Computed values

| crystal | symmetry | case | method | remark | result |
|---|---|---|---|---|---|
| MoOI$_2$ adsorbed on the Mo (110) facet | - | - | RPBE//rev-vdW-DF2 | the same calculation in rev-vdW-DF2 missed its lab check on binding energies; some starts fell apart, so it may be short-lived | harmonic Gibbs free energy of adsorption at 10 Pa and 200 °C -2.65 eV; harmonic Gibbs free energy of adsorption at 10 Pa and 300 °C -2.34 eV; harmonic Gibbs free energy of adsorption at 10 Pa and 400 °C -2.04 eV |
| intermediate minimum on the potential energy surface for the gas-phase ligand exchange Nb(CH$_3$)$_3$Cl$_2$ + BH$_3$ → NbH(CH$_3$)$_3$Cl + BH$_2$Cl | - | singlet, both breaking and forming bonds present | ωB97X-D3(BJ) | - | Nb–Cl distance (bond broken in the reaction) 2.69 Å; Mayer bond index of the Nb-Cl bond that the reaction cleaves 0.39; B–H distance (bond broken in the reaction) 1.26 Å; Mayer bond index of the B-H bond that the reaction cleaves 0.68; Nb-H internuclear distance for the bond formed in going from reactants to products 2.01 Å; Mayer bond order of the new Nb–H bond made by the reaction 0.27 |
| monoclinic P21/c phase of HfO$_2$ with 6.25 cat.% Sc, a compensating O-vacancy site fraction of 1.56% and an uncompensated one of 1.56% | - | cell and ions relaxed to zero stress, single Hf$_{30}$Sc$_2$O$_{62}$ SQS cell | r2SCAN+rVV10 | - | crystallographic density 9.772 g/cm³; effective infrared-active mode frequency 349 cm^-1 |
| YRuGa$_3$ | Pm$\bar{3}$m, #221 | cell and coordinates from the r²SCAN meta-GGA | r2SCAN with spin–orbit coupling + Boltzmann transport with a constant mean free path | the same calculation in r2SCAN missed its lab check; the mean Hall coefficient's sign depends on the scattering that is assumed | ordinary low-field Hall coefficient R$_H$ at 295 K (negative for electrons) 2.29 ×10⁻¹⁰ m³/C |
| HF adsorbed on Ru(0001) | - | - | detailed balance with unit sticking on r2SCAN+rVV10//rev-vdW-DF2 | the same calculation in rev-vdW-DF2 missed its lab check on binding energies | desorption rate constant at 200 °C, log10(k/s⁻¹) 10.7; desorption rate constant at 300 °C, log10(k/s⁻¹) 11.2; desorption rate constant at 400 °C, log10(k/s⁻¹) 11.5 |
| RuSi | Pm-3m | F on Ru's site | LAK + defect scattering theory | not checked against measurements | residual resistivity per atomic percent in the dilute limit 11.5 μΩ cm per at.% |
| wurtzite Al0.83Sc0.17N with In on 2.08% of the cation sites | - | stress-free, one quasi-random Al39Sc8InN48 cell, single domain | DFT (PBEsol) | the same calculation in r2SCAN+rVV10 missed its lab check | piezoelectric strain constant d$_{33}$ 11.7 pm/V; piezoelectric strain constant d$_{31}$ -4.6 pm/V; piezoelectric strain constant d$_{15}$ -3.3 pm/V; d$_{33,f}$ with in-plane substrate clamping, along c 7.44 pm/V |
| magnesium-doped Hf$_{0.5}$Zr$_{0.5}$O$_2$ in the polar Pca2_1 phase, Mg on 3.12% of cation sites with compensating V_O on 1.56% of O sites | - | (001) layer strained biaxially by +3%, random alloy modelled by a single Zr$_{16}$Hf$_{15}$MgO$_{63}$ SQS, no domain walls, long axis as 1 and polarization direction as 3, fluorite taken as the nonpolar reference | DFT-LDA | not checked against measurements | d$_{33}$,eff of a clamped film along the film normal -6.94 pm/V |
| monoclinic (P21/c) HfO2 with Sr on 6.25% of the cation sites and compensating vacancies on 3.12% of the O sites, with the dopants filling adjacent cation planes in turn, normal to the polar phase's b axis | - | stress-free, Hf30Sr2O62 cell | HSE06 on r2SCAN+rVV10 geometries | not checked against measurements | theoretical bandgap (counting any defect levels) 5.77 eV |
| Ni(EtCp)2 adsorbed on Al/Ni-terminated NiAl(110) precovered with 12.2 Al per nm² | - | simulation cell of 1.64 nm² in the surface plane | rev-vdW-DF2 | this method missed its lab check on clean surfaces; it binds differently on the clean surface | E$_{ads}$ − E$_{ads}$(clean surface), positive if weaker -0.56 eV |
| reaction [Co(C$_3$H$_4$N$_2$)(H$_2$O)$_5$]³⁺ ⇌ [Co(C$_3$H$_4$N$_2$)(OH)(H$_2$O)$_4$]²⁺ + H⁺ in aqueous solution | - | ligand, in any protonation state: pyrazole | PBE0-D3(BJ)/SMD//B3LYP-D4 with no outer waters and a literature proton hydration energy | the same calculation in ωB97M-V/SMD missed its lab check; the method's mean absolute error on like measurements is 4.1 log units | acid dissociation exponent at 25 °C -5.1 |
| BaRu3Sn6 | Cmcm | r2SCAN structure, axes c < a < b | PBEsol + Boltzmann transport with a constant mean free path | the same calculation in r2SCAN missed its lab check; so anisotropic that a polycrystal's value can lie far from the mean | ordinary R$_H$ (B ∥ a, B → 0, 295 K) -2.96 ×10⁻¹⁰ m³/C; ordinary low-field Hall coefficient R$_H$ for B ∥ b at 295 K (negative for electrons) 6.97 ×10⁻¹⁰ m³/C; weak-field ordinary Hall constant at 295 K for a c-axis field (positive if hole-like) 20.2 ×10⁻¹⁰ m³/C; direction-averaged ordinary low-field Hall coefficient R$_H$ at 295 K (negative for electrons) 8.06 ×10⁻¹⁰ m³/C |
| amorphous Al$_2$O$_3$ with 7.2×10¹⁴ OH/cm² | - | reaction OH* + HCOOH → O2CH* + H2O, lateral cell area: 1.11 nm² | HSE06-D3(BJ)//r2SCAN+rVV10 | r2SCAN+rVV10 missed its lab check on barriers; one patch of a glass that a learned potential made; the slab has a lower form | apparent activation energy relative to the separated reactants -1.07 eV; largest local barrier along the path, from an on-path minimum 0.28 eV |
| gas-phase dissociation HfF2(NMe2) → HfF2 + NMe2 | - | - | r2SCAN-D4//ωB97X-D3(BJ) | not checked against measurements; the spin-orbit correction may lower a closed shell slightly too much | D_0 4.04 eV |
| S at the Σ5 symmetric tilt grain boundary on the (310) plane with [001] tilt axis in fcc Ag | - | substitutional at the most compressed Ag site, one solute per 1.07 nm² | r2SCAN meta-GGA | this method missed its lab check | ΔE$_{seg}$ (bulk Ag substitutional reference, negative = exothermic segregation) 0.11 eV |
| Ti on Cu sites at the (211) twin boundary in θ-CuAl$_2$ | - | solute concentration at the boundary of 1 atom/0.74 nm² | DFT (PBEsol) | not checked against measurements; a lower, rearranged form isn't counted | solute segregation energy to the energetically preferred site from a substitutional site in bulk CuAl$_2$ (negative if bound) -0.62 eV |